Relaxed structures from a DFT study of As on N's site next to interstitial F in GaN (P63mc)

They can include metastable forms, forms that only their symmetry keeps from distorting, and reference structures, such as a clean host or a free molecule. Many lattices were held, and may come from another functional. Learned potentials proposed many of the starting structures, and made any amorphous part.

A supercell with the defect (1 As, 1 F, 78 Ga and 77 N atoms, net moment 1 μB), relaxed in HSE06:
157
Lattice="11.1438 -2.7574 5.1846 -1.592 -8.2721 10.3692 6.3679 -5.5148 -10.3692" pbc="T T T"
N 7.959 -6.436 -8.415
Ga 6.352 -7.357 -7.807
N 6.344 -7.356 -5.868
N 9.569 -7.359 -5.854
N 4.753 -4.607 -5.852
N 12.743 -7.352 -5.82
Ga 7.949 -6.472 -5.278
Ga 6.376 -9.172 -5.187
Ga 9.556 -9.18 -5.171
Ga 4.772 -6.435 -5.195
Ga 11.148 -6.433 -5.191
N 7.904 -6.499 -3.363
N 15.908 -9.198 -3.252
N 11.181 -6.454 -3.266
N 6.298 -3.638 -3.334
N 6.363 -9.199 -3.235
N 9.554 -9.192 -3.227
N 12.742 -9.199 -3.236
N 4.766 -6.43 -3.234
N 3.168 -3.671 -3.237
Ga 7.947 -4.585 -2.997
Ga 4.776 -10.108 -2.593
Ga 7.963 -10.101 -2.589
Ga 11.146 -10.107 -2.593
Ga 14.325 -10.116 -2.594
Ga 6.359 -7.358 -2.608
Ga 12.738 -7.358 -2.6
Ga 15.906 -7.364 -2.613
Ga 9.543 -7.335 -2.585
Ga 4.763 -4.59 -2.618
F 9.472 -5.464 -1.771
N 4.667 -4.595 -0.651
N 6.357 -12.87 -0.628
N 11.175 -10.153 -0.643
N 4.746 -10.141 -0.642
N 7.948 -10.13 -0.633
N 14.326 -10.111 -0.64
N 9.587 -7.51 -0.584
N 3.18 -7.354 -0.638
N 6.321 -7.435 -0.645
N 12.73 -7.354 -0.641
As 7.905 -4.561 -0.602
N 11.306 -4.548 -0.58
N 3.175 -1.837 -0.629
Ga 4.763 -11.961 0.01
Ga 11.166 -11.97 -0.005
Ga 7.942 -11.948 0.003
Ga 14.331 -11.944 -0.002
Ga 9.585 -9.293 0.025
Ga 6.333 -9.25 -0.007
Ga 12.736 -9.191 -0.004
Ga 4.777 -6.443 0.004
Ga 11.132 -6.428 0.003
Ga 14.318 -6.431 -0.01
Ga 3.088 -3.679 -0.001
Ga 1.581 -0.916 0.005
Ga 7.961 -6.745 0.121
Ga 5.998 -3.471 0.115
N 9.554 -14.705 1.943
N 11.154 -11.961 1.946
N 3.182 -9.187 1.947
N 6.361 -9.201 1.944
N 3.175 -3.683 1.948
N 4.771 -11.953 1.959
N 7.959 -11.952 1.954
N 14.329 -11.948 1.954
N 9.566 -9.225 1.974
N 12.732 -9.197 1.953
N 7.956 -6.503 2.043
N 1.596 -6.43 1.957
N 4.779 -6.436 1.959
N 11.135 -6.433 1.966
N 6.328 -3.66 2.001
N 9.606 -3.649 2.047
Ga 6.366 -12.869 2.58
Ga 9.56 -12.866 2.578
Ga 12.742 -12.87 2.592
Ga 4.769 -10.107 2.577
Ga 7.957 -10.105 2.579
Ga 11.155 -10.13 2.604
Ga 14.324 -10.109 2.591
Ga 3.18 -7.354 2.593
Ga 6.344 -7.38 2.634
Ga 9.574 -7.387 2.625
Ga 12.726 -7.359 2.581
Ga 1.584 -4.596 2.601
Ga 4.745 -4.616 2.629
Ga 7.975 -4.612 2.559
Ga 11.184 -4.605 2.627
Ga 3.189 -1.844 2.576
Ga 6.375 -1.809 2.62
N 6.365 -12.861 4.536
N 9.569 -12.873 4.517
N 12.733 -12.87 4.543
N 1.65 -10.108 4.546
N 4.791 -10.089 4.521
N 7.965 -10.077 4.514
N 12.689 -7.368 4.536
N 3.192 -7.342 4.547
N 1.601 -4.577 4.549
N 7.952 -4.603 4.522
N 14.317 -15.623 4.571
N 11.146 -10.121 4.553
N 6.354 -7.359 4.574
N 9.548 -7.362 4.568
N 4.772 -4.598 4.565
N 11.146 -4.606 4.571
Ga 4.734 -11.928 5.098
Ga 7.994 -11.915 5.097
Ga 12.731 -14.698 5.198
Ga 11.145 -11.955 5.194
Ga 14.319 -11.949 5.18
Ga 3.214 -9.179 5.185
Ga 6.377 -9.197 5.193
Ga 9.559 -9.196 5.193
Ga 12.731 -9.2 5.189
Ga 1.613 -6.41 5.19
Ga 4.776 -6.433 5.204
Ga 7.954 -6.437 5.179
Ga 11.123 -6.442 5.195
Ga 6.373 -3.678 5.181
Ga 9.539 -3.685 5.167
N 7.993 -11.867 7.009
N 12.737 -14.7 7.141
N 11.151 -11.944 7.142
N 3.187 -9.177 7.139
N 6.368 -9.192 7.148
N 9.567 -9.181 7.143
N 1.596 -6.424 7.142
N 4.779 -6.434 7.149
N 7.96 -6.436 7.136
N 11.145 -6.438 7.137
Ga 9.539 -12.866 7.785
Ga 12.736 -12.864 7.78
Ga 1.607 -10.11 7.783
Ga 4.773 -10.107 7.76
Ga 7.973 -10.101 7.77
Ga 11.149 -10.112 7.784
Ga 6.371 -7.354 7.778
Ga 0.009 -7.341 7.788
Ga 3.183 -7.341 7.775
Ga 9.553 -7.348 7.775
N 11.178 -10.084 9.74
N 4.726 -10.027 9.724
N 8.026 -10.036 9.733
N 6.383 -7.369 9.731
N 3.171 -7.318 9.727
N 9.568 -7.318 9.727
Ga 11.252 -11.917 10.403
Ga 6.389 -9.201 10.373
Ga 3.138 -9.121 10.367
Ga 9.603 -9.132 10.373
Ga 8.236 -11.801 10.495
N 6.377 -9.198 12.326
N 9.562 -9.185 12.329
N 11.174 -11.934 12.356
Ga 7.973 -10.084 13.002
